Calculated properties

[HSE06@PBE] alpha-CsReO4 [I41/amd], (0 0 1) face, 7.3 Å film: calculated band gap = 6.0 eV
[DFT-r2SCAN] ZrO2 [P42/nmc], (100) surface, 7.2 Å film: ionization energy = 6.3 eV
[HSE06@PBE] trigonal LiNbO3, (11-20) face, 5.2 Å film: electron affinity = 2.1 eV; vs experiment: LiNbO3 (R3c): electron affinity 1.5 eV
[DFT-PBE] SrAl4 [I4/mmm], Ca dopant on a Sr site, 1 in 5: density of states within about 0.4 eV of the Fermi level = 0.297 states/eV per atom
[DFT (LDA)] InSe [Pnnm], (010) surface, 5.6 Å film (remark: doubtful): surface energy = 0.5 J/m²
[PBE0@PBE] Al2GeSiO7 [Cm], (0 1 0) face, 3.9 Å film: electron affinity = 3.7 eV
[DFT (LDA)] alpha-ZrSi [Pnma], (0 0 1) face, 7.9 Å film: work function = 4.1 eV
[DFT (LDA)] SnSb2Te4 [R-3m], two-dimensional (2D) nanosheet, 2 layers: calculated smallest direct gap = 0.397 eV